DFT results

r²SCAN+rVV10 gives Cr1 Ni1 Se2 (space group No. 14) an energy per unit area required to peel a layer from the bulk of 22.6 meV Å⁻², an exfoliation energy per atom of 67 meV per atom, a monolayer WF of 5.21 eV and a M_tot (monolayer) of 2 μB per formula unit.

r²SCAN+rVV10 gives Ac2GeI2 (space group R-3m) an energy per unit area required to peel a layer from the bulk of 11.5 meV Å⁻², an exfoliation energy per atom of 43 meV per atom, a single-layer ionisation potential of 4.94 eV and an electron affinity of the monolayer of 4.24 eV.

r²SCAN+rVV10 predicts that Ni1 S4 Ta2 (space group No. 164) has an energy per unit area required to peel a layer from the bulk of 25.1 meV Å⁻², an exfoliation energy per atom of 35 meV per atom, a density of states D(E_F) of the free-standing layer of 0.18 per eV per atom, a monolayer WF of 5.75 eV and an out-of-plane distance between a layer's outermost nuclei of 9.02 Å.

r²SCAN+rVV10 predicts that AlTe (space group P-3m1) has an energy per unit area required to peel a layer from the bulk of 13.5 meV Å⁻², an exfoliation energy per atom of 49 meV per atom and an exfoliation energy relative to a lower-energy bulk stacking of 14.1 meV Å⁻².

r²SCAN+rVV10 gives Bi3 Cl7 Te1 (space group No. 156) an energy per unit area required to peel a layer from the bulk of 9.6 meV Å⁻², an exfoliation energy per atom of 50 meV per atom and an exfoliation energy relative to a lower-energy bulk stacking of 10.7 meV Å⁻².

r²SCAN+rVV10 predicts that Fe1 Nb2 Se6 (space group No. 12) has an energy per unit area required to peel a layer from the bulk of 22.2 meV Å⁻², an exfoliation energy per atom of 77 meV per atom, a density of states D(E_F) of the free-standing layer of 0.16 per eV per atom, a monolayer WF of 5.13 eV and a M_tot (monolayer) of 2.4 μB per formula unit.

r²SCAN+rVV10 gives MnGe6Se8 (space group R-3) an energy per unit area required to peel a layer from the bulk of 18.9 meV Å⁻², an exfoliation energy per atom of 90 meV per atom, a single-layer ionisation potential of 5.59 eV and an electron affinity of the monolayer of 4.79 eV.

r²SCAN+rVV10 gives Mn3 S8 Te1 (space group No. 166) an energy per unit area required to peel a layer from the bulk of 19.3 meV Å⁻², an exfoliation energy per atom of 67 meV per atom and an exfoliation energy relative to a lower-energy bulk stacking of 20.3 meV Å⁻².

r²SCAN+rVV10 gives Br1 H2 U1 (space group No. 166) an energy per unit area required to peel a layer from the bulk of 15.6 meV Å⁻², an exfoliation energy per atom of 25 meV per atom and a single-layer ionisation potential of 4.15 eV.

r²SCAN+rVV10 gives ordered Mg₀.₂₅Cd₀.₇₅Cl₂ (space group No. 166) an energy per unit area required to peel a layer from the bulk of 11.8 meV Å⁻², an exfoliation energy per atom of 49 meV per atom, a single-layer ionisation potential of 8.34 eV, an electron affinity of the monolayer of 3.51 eV and an out-of-plane distance between a layer's outermost nuclei of 2.92 Å.

r²SCAN+rVV10 gives BaSr2Au (space group Cmcm) an energy per unit area required to peel a layer from the bulk of 46.9 meV Å⁻², an exfoliation energy per atom of 273 meV per atom, a density of states D(E_F) of the free-standing layer of 1.13 per eV per atom, a monolayer WF of 2.70 eV and an out-of-plane distance between a layer's outermost nuclei of 4.84 Å.

r²SCAN+rVV10 predicts that CuGaF6 (space group C2/m) has an energy per unit area required to peel a layer from the bulk of 18.1 meV Å⁻², an exfoliation energy per atom of 49 meV per atom, a single-layer ionisation potential of 10.42 eV and an electron affinity of the monolayer of 8.29 eV.

r²SCAN+rVV10 gives titanium disulfide (space group No. 186) an energy per unit area required to peel a layer from the bulk of 19.5 meV Å⁻², an exfoliation energy per atom of 66 meV per atom, a single-layer ionisation potential of 6.08 eV and an electron affinity of the monolayer of 5.79 eV.

r²SCAN+rVV10 predicts that P15 Sr1 (space group No. 2) has an energy per unit area required to peel a layer from the bulk of 25.3 meV Å⁻², an exfoliation energy per atom of 48 meV per atom, a density of states D(E_F) of the free-standing layer of 0.35 per eV per atom, a monolayer WF of 4.11 eV and an out-of-plane distance between a layer's outermost nuclei of 9.87 Å.

r²SCAN+rVV10 gives Ba2 O1 (space group No. 129) an energy per unit area required to peel a layer from the bulk of 30.2 meV Å⁻², an exfoliation energy per atom of 130 meV per atom, a monolayer WF of 2.06 eV, an out-of-plane distance between a layer's outermost nuclei of 6.57 Å and a strain ε of the layer when freed from the bulk of -1.1 %.

r²SCAN+rVV10 predicts that At2 Cd1 O2 Pb2 (space group No. 12) has an energy per unit area required to peel a layer from the bulk of 22.0 meV Å⁻², an exfoliation energy per atom of 81 meV per atom and a single-layer ionisation potential of 5.42 eV.